First-principles data

Task: estimate the r²SCAN+rVV10 result for BaAu2GeSe4 (I222) (at 300 K).
Answer: median v_g of heat-carrying phonons along the direction of lowest κ 0.77 km s⁻¹ and median lifetime of phonons carrying heat along the worst-conducting direction 11 ps

Task: estimate the r2SCAN result for Ag2IrF6 (C2/m, monoclinic).
Answer: E_f -1.49 eV per atom